DFT results

At the ωB97X-D3(BJ) level, gaseous Fe(CO)3(NMe3)⁺ (quartet, cation of: tricarbonyl(trimethylamine)iron) (remark: a ground state's spin is unsure) shows a Fe-C distance (center to ligand) of 1.997 Å, a Fe-N distance of 2.074 Å, a C-Fe-C angle of 109 degrees, a smallest C-Fe-N angle of 110 degrees and a largest C-Fe-N angle of 111 degrees.

According to PBEsol, the band of the C-H stretch of CH3 bonded to N (the lower in wavenumber of 2 such; 2 modes per cell) at the reacting site before the step NMe2* + H* → HNMe2 (earlier: HNMe2 dissociates at a bond to H) on pristine Ru(0001) (simulation cell of 1.0 nm²) (remark: such values missed their lab check in r2SCAN+rVV10) has a harmonic wavenumber (intensity-weighted mean) of 2644 cm-1.

According to transition-state theory on rev-vdW-DF2//r2SCAN+rVV10 (no better than guessing on published processes), the initial uptake of SiH2I2 after the inhibitor (dimethylamino)trimethylsilane (100 Pa; a full layer wherever it stays) on bare W(110) versus amorphous Si<sub>3</sub>N<sub>4</sub> with surface densities of 4.3 nm⁻² NH<sub>2</sub> and 4.3 nm⁻² NH (p<sub>precursor</sub> = 10 Pa) (remark: this method missed its lab check on sticking probabilities; first steps on ideal surfaces, not a film's selectivity; one patch of a glass that a learned potential made; the limits are for a further step that takes 1 s or no time; the slab has a lower form; this approach missed its lab check on selectivity; uptake on W(110) is rough) has a lower limit of log10 of the uptake rate on W(110) over that on Si3N4 (250 °C) of -7.0, a lower limit of log10 of the uptake rate on W(110) over that on Si3N4 (400 °C) of -5.2, a lower limit of log10 of the uptake rate on W(110) over that on Si3N4 (550 °C) of -4.0, a upper limit of log10 of the uptake rate on W(110) over that on Si3N4 (250 °C) of -5.7, a upper limit of log10 of the uptake rate on W(110) over that on Si3N4 (400 °C) of -4.1 and a upper limit of log10 of the uptake rate on W(110) over that on Si3N4 (550 °C) of -3.0.

At the rev-vdW-DF2 level, Ni(CH<sub>3</sub>N(CH<sub>2</sub>)CH<sub>2</sub>CH<sub>2</sub>N(CH<sub>3</sub>)CH<sub>3</sub>)Cl<sub>2</sub> adsorbed on NiAl(110) terminated by both Al and Ni atoms (remark: some starts fell apart, so it may be short-lived) shows a shortest bond from adsorbate Cl to surface Al of 2.38 Å, a longest C-N bond length within the adsorbate of 1.50 Å, a C-C bond length within the adsorbate of 1.53 Å, a Ni-N bond length within the adsorbate of 2.12 Å and a longest Ni-Cl bond length within the adsorbate of 2.54 Å.

At the rev-vdW-DF2 level, the elementary step CHCCHCHCC* → CHCCH* + CHCC* on Si-terminated PtSi(011) (b < a < c setting) shows a C-C distance in the transition state (breaking bond) of 2.29 Å, a magnitude of the transition state's imaginary frequency (rigid slab) of 367 cm-1, a net Bader charge on the adsorbate in the transition state of -2.00 e and a zero-point correction to the forward barrier of -0.14 eV.

According to r2SCAN+rVV10, the reaction Si-F + HF → Si-F + HF of one molecule with one Si-F bond in FSG (SiOF) with 7 at.% F (modeled as Si<sub>36</sub>F<sub>8</sub>O<sub>68</sub>) (one site selected for low final-state energy, d(Si–F) = 1.59 Å, attacked Si with 1 F and 3 O neighbors, leaving F with 1 Si) (remark: this method missed its lab check on reaction energies; the glass is a bond-switching model; an exchange, so it measures only a rearrangement of the glass) has a free energy of reaction (each gas at 1 bar, with the by-product removed to the gas, 25 °C) of 0.00 eV, a free energy of reaction (each gas at 1 bar, with the by-product removed to the gas, 400 °C) of 0.00 eV and a free energy of reaction (each gas at 1 bar, with the by-product removed to the gas, 900 °C) of 0.00 eV.

According to rev-vdW-DF2//r2SCAN+rVV10, the reaction In* + 3 F* + SiCl4(g) → In vacancy + InF2Cl(g) + SiFCl3(g) at a top In atom (originally bonded to 3 O and 3 F) on fluorinated In<sub>2</sub>O<sub>3</sub>(111) surface of the bixbyite phase at a F coverage of 3.4 nm⁻² (cell area 1.78 nm²) (remark: r2SCAN+rVV10 missed its lab check on which materials etch) has an overall reaction energy per atom removed of 4.44 eV.

At the transition-state theory on optB88-vdW//r2SCAN+rVV10 level, the reaction N-H* + HfCl4 → N-HfCl3* + HCl at a full inhibitor layer of butanal (bound by butanal → C4H8O*; 0.9 per nm²) on amorphous Si3N4 with 4.3 NH2 and 4.3 NH per nm² (1.16 nm² cell, gas at 10 Pa) (remark: not checked against measurements; its edge-sharing tetrahedra may be unusually reactive; one patch of a glass that a learned potential made; the slab has a lower form; with estimated vibrations) shows a Arrhenius activation energy of desorption of the gaseous product (250 °C) of 0.40 eV and a log10 of the rate constant of desorption of the gaseous product in s⁻¹ (250 °C) of 12.0.

According to LC-ωPBE-D3(BJ)/SMD//B3LYP-D4, the rupture of the Si–N linkage of Si(NH<sub>2</sub>)<sub>2</sub>F–NHSiH<sub>3</sub> (a molecular model of silicon nitride) on reaction with the F⁻ ion in water (1 M etchant, 4 more waters treated explicitly, associative channel) (remark: this method missed its lab check; probably overstates the barrier, as another protonated group would leave first; ωB97M-V's Si-N barriers are far below those from measured etch rates) has a Gibbs energy barrier at 25 °C (largest rise from the reactants or any minimum reached first) of 85.1 kJ/mol and a log10 of the Eyring rate per bond in s⁻¹ (25 °C, 1 mol/L of etchant) of -2.1.

At the r2SCAN-D4//PBE0-D3(BJ) level, the gas-phase reaction Y(OH)3 → Y(OH)2 + OH (remark: not checked against measurements) shows a bond dissociation enthalpy at 298 K of 501.3 kJ/mol.

According to r2SCAN, an O atom (bonded to 4 In; 3.04 Å from the defect) at an O vacancy holding one H (charge -1; as H on metal; the missing O was bonded to 3 In and 1 Ga; nearest metals Ga at 1.3 Å, In at 1.7 Å, In at 2.6 Å, In at 2.6 Å and In at 3.7 Å) in amorphous In-Ga oxide (In:Ga = 3:1) (remark: not checked against measurements; a learned potential made the glass; metals trap two of the electrons, and in HSE06 such forms are almost never as stable as charge +1; without the cell's charged background, about 0.2 eV higher per unit of positive charge; with the core hole its sign may differ) has an initial-state O 1s binding-energy shift (relative to its element's mean in the defect-free film) of -0.32 eV and an initial-state O 1s binding-energy shift (relative to the same atom without the defect) of -0.01 eV.

According to ωB97X-D3(BJ), gaseous SeCl2⁺ (doublet, cation of: selenium dichloride) has a Se-Cl distance (center to ligand) of 2.060 Å and a Cl-Se-Cl angle of 103 degrees.

At the rev-vdW-DF2 with spin-orbit coupling level, the WSi<sub>2</sub>N<sub>4</sub>/WSi<sub>2</sub>N<sub>4</sub> bilayer at 0° twist in AbBcBbA BcCaCcB registry (stacking sequence read from the bottom up, capital letters denote anions) (remark: not checked against measurements) shows a valence band maximum relative to the vacuum above (at Γ) of -5.222 eV, a share of the valence band maximum on layer 1 from the bottom of 92 %, a share of the valence band maximum on layer 2 from the bottom of 8 %, a conduction band minimum relative to the vacuum above (at K) of -3.319 eV, a share of the conduction band minimum on layer 1 from the bottom of 0.00 % and a share of the conduction band minimum on layer 2 from the bottom of 100 %.

At the r2SCAN+rVV10//rev-vdW-DF2 level, the reaction Ir(EtCp)(cod)* + H* → Ir(cod)* + EtCpH* on Ir(111) (EtCpH: 1-ethylcyclopentadiene, cod: 1,5-cyclooctadiene) (remark: this method puts whole depositions too far uphill) shows a reaction energy (each species adsorbed separately) of -2.71 eV.

According to r2SCAN, an In atom (with a share of the trapped electrons; neighbours O at 2.11, 2.14, 2.26 and 2.46 Å; nearest metal In at 2.83 Å; 1.69 Å from the defect) at an O vacancy holding one H (charge -1; as H on metal; the missing O was bonded to 3 In and 1 Zn; nearest metals In at 1.7 Å, In at 2.3 Å, In at 2.5 Å, In at 2.5 Å and Zn at 3.5 Å) in amorphous In-Zn-O with In:Zn = 1:1 (remark: such values missed their lab check, which had only other elements; a learned potential made the glass; it may ionize in a larger cell; metals trap two of the electrons, and in HSE06 such forms are almost never as stable as charge +1) has a quadrupole coupling C_Q of ¹¹⁵In of -147 MHz and a field-gradient asymmetry η of 0.77.

According to optB88-vdW//rev-vdW-DF2, the reaction 3/2 NiSi2(s) + NiCl2(g) → 5/2 NiSi(s) + 1/2 SiCl4(g) (remark: this method missed its lab check, putting depositions too far uphill) has an electronic reaction energy of -3.81 eV, a reaction free energy with each gas at 1 bar (200 °C) of -3.26 eV, a reaction free energy with each gas at 1 bar (300 °C) of -3.15 eV and a reaction free energy with each gas at 1 bar (400 °C) of -3.04 eV.

At the r2SCAN+rVV10 level, one NH3 molecule in normal-density SiO<sub>2</sub> continuous random network generated by bond switching (lowest-energy interstitial site of one cell, centre 2.31 Å from the nearest pristine host atom, shortest contact with the host N···Si 2.05 Å, static configuration) (remark: the glass is a bond-switching model) shows a harmonic wavenumber of the guest with the glass held still (7th highest mode) of 740 cm-1, a harmonic wavenumber of the guest with the glass held still (8th highest mode) of 730 cm-1, a harmonic wavenumber of the guest with the glass held still (9th highest mode) of 350 cm-1, a harmonic wavenumber of the guest with the glass held still (10th highest mode) of 230 cm-1, a harmonic wavenumber of the guest with the glass held still (11th highest mode) of 230 cm-1 and a harmonic wavenumber of the guest with the glass held still (12th highest mode) of 180 cm-1.

According to CCSD(T)//ωB97X-D3(BJ), electron ionization of gaseous RuO(OH)<sub>2</sub> with neutral loss of RuO(OH) to leave OH⁺ and 2 free electrons (remark: not checked against measurements; some of this molecule's thresholds have a large triples correction; a ground state's spin is unsure) has a thermochemical threshold energy at 0 K of 16.23 eV.

According to r2SCAN+rVV10, SiH2(NHtBu)2 adsorbed on Si0.5Ge0.5(100)-(2×1), with one H on each dimer atom (intact molecule, surface coverage 0.41 nm^-2) (remark: one random arrangement of the alloy) has a net Bader charge on the adsorbate of 0.00 e and a vacuum level shift on adsorption of -0.20 eV.

According to LAK on r2SCAN geometries, a Zn atom (neighbours O at 1.96, 1.96 and 1.99 Å; nearest metal Zn at 2.95 Å; 1.91 Å from the defect) with the most spin in its sphere at an O vacancy (charge +1; the missing O was bonded to 2 Ga and 1 Zn; nearest metals Zn at 1.9 Å, Ga at 2.1 Å, Ga at 2.3 Å, Ga at 3.2 Å and Zn at 3.2 Å) in amorphous Ga-Zn oxide (Ga:Zn = 1:1) (remark: not checked against measurements; a learned potential made the glass; it may ionize in a larger cell; the isotropic part lacks core polarization; this form is never the stable one in HSE06) has an isotropic ⁶⁷Zn hyperfine coupling of 447 MHz, a principal ⁶⁷Zn hyperfine value (smallest in size) of 437 MHz, a principal ⁶⁷Zn hyperfine value (middle in size) of 437 MHz and a principal ⁶⁷Zn hyperfine value (largest in size) of 467 MHz.

At the scalar-relativistic r2SCAN level, an isolated pair of neutral Ru and Ba atoms (lowest electronic state found, positive if the Ba end is positive) shows a dipole moment (0.8 Å apart) of 3.88 D, a dipole moment (0.9 Å apart) of -2.43 D, a dipole moment (1 Å apart) of 1.80 D, a dipole moment (1.1 Å apart) of 0.82 D, a dipole moment (1.2 Å apart) of 0.08 D and a dipole moment (1.3 Å apart) of -0.01 D.

At the BEEF-vdW on rev-vdW-DF2 geometries level, an ordered monolayer of the thiol C12H26S (R-SH → RS* + H*, R = dodecyl, H* on a surface anion) on bare rutile SnO2(110) (remark: not checked against measurements; sensitive to the slab's thickness; a small difference, which magnifies errors; at one density or more, the slab's gap closes, so charge may pass between its sides) shows a reaction energy per added molecule (on going from 3.11 to 4.66 per nm², negative if favourable) of 0.0 eV.

At the HSE06 on r2SCAN geometries level, an O atom (bonded to 1 In, 1 Ga and 1 Zn; 3.34 Å from the defect) at interstitial H (charge +1; as a hydroxyl; nearest metals Ga at 2.3 Å, Zn at 2.4 Å, Ga at 3.3 Å, Zn at 3.3 Å and Zn at 3.4 Å) in amorphous In-Ga-Zn-O (In:Ga:Zn = 1:3:2) (remark: such values missed their lab check; a learned potential made the glass) shows a quadrupole coupling C_Q of ¹⁷O of 4.50 MHz.

According to harmonic transition-state theory on optB88-vdW//rev-vdW-DF2, the reaction MoCp(CO)2(NO)* → Mo(CO)2(NO)* + (Cp)* on Mo(321) precovered with 1.8 (Cp) per nm² (A = 1.67 nm²) (remark: the same calculation in rev-vdW-DF2 missed its lab check on clean surfaces' barriers; an adsorbed state may be short-lived; the barrier may be far too high, as the path may not begin at the reactant's lowest pose; may be too fast, as any rise to the separated fragments isn't counted) has a log10 of the forward rate constant in s⁻¹ (200 °C) of -3.9, a log10 of the forward rate constant in s⁻¹ (300 °C) of -0.8 and a log10 of the forward rate constant in s⁻¹ (400 °C) of 1.3.

According to PBEsol, wurtzite AlN with In on 50% of the cation sites (stress-free, one quasi-random Al24In24N48 cell, uniform polarization reversal through the layered hexagonal structure) (remark: not checked against measurements) has a switching barrier of 313.9 meV per formula unit, an energy of the reversed state relative to the start, with the dopants left in place of 1.0 meV per formula unit and a spontaneous polarization (half the charge switched along c) of 120.2 μC/cm².

At the r2SCAN level, Ir on Hf's site in monoclinic HfO2 (P21/c) (charge -1) (remark: such values missed their lab check, which had only other elements; the frozen core may make Hf's shifts 10 to 20% too large) shows an initial-state Hf 4f binding-energy shift from the perfect crystal (one atom 3.1 Å from the defect's centre) of -0.15 eV, an initial-state Hf 4f binding-energy shift from the perfect crystal (mean over 2 atoms 3.3 Å from the defect's centre) of -0.15 eV, an initial-state Hf 4f binding-energy shift from the perfect crystal (one atom 3.4 Å from the defect's centre) of -0.20 eV, an initial-state Hf 4f binding-energy shift from the perfect crystal (one atom 3.6 Å from the defect's centre, the lower in value of 2 sorts there) of -0.40 eV, an initial-state Hf 4f binding-energy shift from the perfect crystal (one atom 3.6 Å from the defect's centre, the higher in value of 2 sorts there) of -0.31 eV and an initial-state Hf 4f binding-energy shift from the perfect crystal (one atom 3.8 Å from the defect's centre, the lower in value of 2 sorts there) of -0.38 eV.

At the RPBE on r2SCAN+rVV10 geometries level, Ag/h-BN (one Ag atom, pristine unsupported monolayer) (remark: not checked against measurements) shows a barrier to pass through the sheet from where it lands of 8.45 eV.

According to ωB97M-V/SMD//B3LYP-D4, the aqueous cleavage of the Si-N bond of Si(NH2)3-NHSiH3 (a cluster model of silicon nitride) by acetic acid (3 additional explicit H₂O, etchant at 1 mol L⁻¹, alternative pathway (associative) rather than the lowest found) (remark: this method missed its lab check; ωB97M-V's Si-N barriers are far below those from measured etch rates) has a Gibbs energy barrier at 25 °C (largest rise from the reactants or any minimum reached first) of 97.1 kJ/mol.

According to ωB97X-D3(BJ), gaseous MoCl3(NEtMe) (name: trichloro(ethylmethylamido)molybdenum) has a Hirshfeld charge on the Mo atom of 0.61 e, a least positive Hirshfeld charge on one Cl atom of -0.23 e, a most positive Hirshfeld charge on one Cl atom of -0.22 e, a Hirshfeld charge on the ethylmethylamido ligand of 0.08 e, a Hirshfeld spin population on the Mo atom of 1.60 and a lowest Hirshfeld spin population on one Cl atom of 0.09.

At the HSE06 level, interstitial H near the interface of amorphous Al2O3 on amorphous SiO2 (3.5 Å into the amorphous SiO2 from interface 2, bonded to 1 O at charge +1, bonded to 2 Al at charge -1) (remark: one site in one model; its depth differs with its charge) shows a net spin moment (charge state +1) of 0.00 μB, a length of the H atom's shortest bond, to O (charge state +1) of 1.022 Å and an intrinsic atomic orbital (IAO) charge of the H atom (charge state +1) of 0.38 e.

At the LAK + Boltzmann transport with a constant mean free path level, Zr<sub>2</sub>CS MAX phase (P6<sub>3</sub>/mmc) (after r2SCAN structural relaxation) (remark: the same calculation in r2SCAN missed its lab check; so anisotropic that a polycrystal's value can lie far from the mean) shows an apparent carrier density from the size of the mean Hall coefficient at 295 K of 0.357 ×10²² cm⁻³ and a Hall mobility at 295 K per nm of mean free path of 6.02 cm²/(V s).

According to optB88-vdW//rev-vdW-DF2, loss of one H atom from adsorbed CH<sub>3</sub>NH to the surface, forming CH<sub>2</sub>NH* and H*, on Si-terminated MoSi<sub>2</sub>(112) in the tetragonal phase (remark: not checked against measurements) has a reaction energy (each species adsorbed separately) of 0.27 eV.